{"compound": "(101) NiAuIn4 surface", "space_group": "#123", "system": "11.0 Å thick", "method": "HSE06", "work function Φ [eV]": 4.0}
{"compound": "MoRuCoAl9", "space_group": "#146", "system": "Au-for-Co substitution, sublattice concentration 1/4", "method": "SevenNet-0 (machine-learned potential)", "substitution energy E_sub [eV]": 0.0}
{"compound": "V2O3F3", "space_group": "#1", "system": "Nb-for-vanadium substitution (site 1 of 4), sublattice concentration 1/12", "method": "HSE03", "remark": "doubtful", "calculated largest Eg near the Fermi energy [eV]": 2.752}
{"compound": "Heusler HfCo2Sn", "system": "Pd-for-Co substitution, sublattice concentration 1/16", "method": "HSE06", "density of states N(E) averaged over approximately EF ± 0.4 eV [states/eV per atom]": 0.136, "spin polarization near EF [%]": 41.49, "total magnetization of the cell [μ_B]": 17.01, "largest local spin magnetic moment μ_spin [μ_B]": 1.498}
{"compound": "Sc2MnPt9", "space_group": "#123", "system": "neutral interstitial N atom, supercell size: 24 atoms", "method": "HSEsol", "total magnetization of the cell [μ_B]": 11.9, "largest local spin magnetic moment μ_spin [μ_B]": 4.326}
{"compound": "vacancy-ordered double perovskite K2TiCl6", "space_group": "Fm-3m", "system": "(111) surface, 16.9 Å film", "method": "TM", "remark": "doubtful: it includes the strain energy of another functional's geometry", "surface energy γ [J/m²]": 0.1}
{"compound": "Ba4Sr2N3H3", "space_group": "#12", "method": "HSE06", "isotropic shear modulus μ (Hill approximation) [GPa]": 20.40, "Hill-averaged Young's modulus [GPa]": 51.26, "mixing energy relative to Ba2NH and Sr2NH in the P-3m1 structure [meV per atom]": 4.871, "Hill-averaged Poisson ratio": 0.257, "isotropic aggregate VP [km s⁻¹]": 3.575, "transverse acoustic velocity vT in polycrystalline form [km s⁻¹]": 2.045}
{"compound": "TiMnCoPt", "space_group": "#216", "system": "Hf-for-Ti substitution, sublattice concentration 1/8", "method": "r2SCAN", "density of states N(E) averaged over approximately EF ± 0.4 eV [states/eV per atom]": 0.456, "spin polarization near EF [%]": 47.31, "total magnetization of the cell [μ_B]": 47.31, "largest local spin magnetic moment μ_spin [μ_B]": 3.890}